{"formula": "bare W(110)", "case": "surface W atom (bonded to 10 W, and to C of the adsorbate; level with the adsorbate-free surface's top heavy atom; one of 2 alike) beside the adsorbed product of the step RuCp2 → Ru(C5H5)* + C5H5*, coverage 0.88 per nm²", "xc": "PBEsol ΔSCF on r2SCAN+rVV10 geometries", "remark": "its lab check passed, but had no case like this; the product may have lower forms", "W 4f7/2 binding energy (referenced to the Fermi level, calibrated to one measured line) [eV]": 31.12, "XPS chemical shift of W 4f7/2 from the substrate component [eV]": -0.27}
{"formula": "monoclinic HfO2(010) between W(110) electrodes with 5.6 more O per nm²", "case": "W atom (bonded to 2 O at 2.04 to 2.21 Å, 1 N at 2.14 Å and 6 W at 2.69 to 3.25 Å; bonded to the added N; in the electrode's outer plane) at N on O's site (1.7 Å into the monoclinic HfO2(010) from the electrode's outer plane) in a stack", "xc": "r2SCAN ΔSCF", "remark": "atoms' shifts narrowly missed their lab check; one small model of the interface", "W 4f7/2 binding energy relative to the Fermi level, calibrated to one measured line [eV]": 31.69, "ΔE_B(W 4f) relative to the electrode-interior average without the defect [eV]": 0.60}
{"formula": "clean Mo(110) surface", "case": "W atom (in Cl4W; bonded to 4 Cl, and to 3 Mo of the surface) of the adsorbed product of the step WCl5 → WCl4* + Cl*, adsorption density 0.89 nm⁻²", "xc": "RPBE ΔSCF on r2SCAN+rVV10 geometries", "remark": "its lab check passed, but had no case like this; its calibration, in a metal, may not carry over; the product may have lower forms; less sure for a transition metal in a compound", "W 4f7/2 binding energy (referenced to the Fermi level, calibrated to one measured line) [eV]": 31.57}
{"formula": "W(001)/o-Hf0.5Zr0.5O2/W(001) capacitor", "case": "mean line of the regular W atoms inside the electrode in a stack", "xc": "PBEsol ΔSCF on r2SCAN geometries", "remark": "one small model of the interface", "W 4f7/2 binding energy relative to the Fermi level, calibrated to one measured line [eV]": 31.04}
{"formula": "β-Si3N4(0001) surface with 6.0 NH2 and 6.0 NH groups per nm²", "case": "W atom (in Cl4W; bonded to 4 Cl, and to N of the surface) of the adsorbed product of the step N-H* + WCl5 → N-WCl4* + HCl, adsorption density 0.67 nm⁻²", "xc": "PBEsol ΔSCF on r2SCAN+rVV10 geometries", "remark": "its lab check passed, but had no case like this; its calibration, in a metal, may not carry over; the product may have lower forms; about the mean of a spin-split line; less sure for a transition metal in a compound", "binding energy E_b of the tungsten 4f7/2 level with respect to the vacuum level of the surface without adsorbates (calibrated to one measured line) [eV]": 37.02}
{"formula": "clean Rh(111) surface", "case": "W atom (in C4O4W; bonded to 4 C, and to 3 Rh of the surface) of reacted W(CO)6 (split into C4O4W (on Rh) and 2 × CO (on Rh)), adsorption density 1.01 nm⁻²", "xc": "PBEsol ΔSCF on r2SCAN+rVV10 geometries", "remark": "its lab check passed, but had no case like this; its calibration, in a metal, may not carry over; other products may be lower; less sure for a transition metal in a compound", "W 4f7/2 binding energy (referenced to the Fermi level, calibrated to one measured line) [eV]": 30.93}
{"formula": "clean Ru(0001) surface", "case": "W atom (in F4W; bonded to 4 F, and to Ru of the surface) of the adsorbed product of the step WF5* → WF4* + F* (earlier: WF6 dissociates at its bond to F), adsorption density 0.99 nm⁻²", "xc": "RPBE ΔSCF on r2SCAN+rVV10 geometries", "remark": "its lab check passed, but had no case like this; its calibration, in a metal, may not carry over; the product may have lower forms; less sure for a transition metal in a compound", "W 4f7/2 binding energy (referenced to the Fermi level, calibrated to one measured line) [eV]": 33.54}
{"formula": "clean Ir(111) surface", "case": "W atom (in Cl3OW; bonded to O and 3 Cl, and to 2 Ir of the surface) of reacted WOCl4 (split into Cl3OW (on Ir) and Cl (on Ir)), adsorption density 0.98 nm⁻²", "xc": "r2SCAN ΔSCF on r2SCAN+rVV10 geometries", "remark": "its lab check passed, but had no case like this; its calibration, in a metal, may not carry over; other products may be lower; less sure for a transition metal in a compound", "W 4f7/2 binding energy (referenced to the Fermi level, calibrated to one measured line) [eV]": 33.01}
{"formula": "clean Si(100)-p(2×2) with buckled dimers", "case": "W atom (bonded to 6 C) of intact adsorbed W(CO)6, adsorption density 0.85 nm⁻²", "xc": "HSE06 ΔSCF on r2SCAN+rVV10 geometries", "remark": "its lab check passed, but had no case like this; its calibration, in a metal, may not carry over; at best metastable, as a reacted form is lower; less sure for a transition metal in a compound", "binding energy E_b of the tungsten 4f7/2 level with respect to the vacuum level of the surface without adsorbates (calibrated to one measured line) [eV]": 36.79}